First-principles data

Q: What does r²SCAN+U give for a (01-2) slab of strontium cobalt tungstate (Sr2CoWO6) (space group No. 2) (top layer O, then O)?
A: The occupied surface-state level above the bulk VBM is 0.24 eV and the mean in-plane tensile surface stress is 0.4 N/m.

Task: estimate the r²SCAN with HSE06 band edges result for Al on Mg's site in Mg2ZnSe2S (space group Cmc21) (in the growth that favours it most).
Answer: defect formation energy at mid-gap -0.30 eV

Task: estimate the r²SCAN on a learned potential's paths result for Vac_Al migration in GaAlP2 (gallium aluminum phosphide) (space group No. 115) (ion charge: 3, path: the easiest that leads in all three directions).
Answer: migration energy for three-dimensional diffusion on the ion's own sublattice alone 3.32 eV

Q: What does HSE06 give for a (11-20) slab of strontium dodecahydro-closo-dodecaborate (SrB12H12) (space group No. 159) (top layer H (out of BH2), then H (out of BH), H, B (out of BH), H, B, B, BH (out of BH2) and BH, from the bulk band edges)?
A: The E_vac − E_CBM is 1.45 eV.

Q: What does r²SCAN+U give for the (11-20) surface of Ca4CoO6 (space group R-3c) (ending in 2 Ca over 2 O, from the bulk band edges)?
A: The E_vac − E_CBM is 2.50 eV.

Q: What does r²SCAN give for BaSi2O2N2 (110) (space group No. 60) (top layer SiN, then O)?
A: The E_surf is 1.33 J m⁻².

Task: estimate the r²SCAN+rVV10 result for BaHfBr6 (barium hafnium bromide) (space group No. 12).
Answer: exfoliation energy of the unrelaxed monolayer 15.0 meV/Å², center-to-center distance between adjacent layers in the bulk 5.44 Å and shortest interlayer contact 3.54 Å

Q: What does r²SCAN+rVV10 give for CdAl4Sb4S (01-120) (space group No. 160) (top layer a half layer of CdS, then Al4Sb4)?
A: The mean surface energy γ is 0.76 J m⁻² and the average of the principal surface stresses (mean of both faces, tension positive) is 0.5 N/m.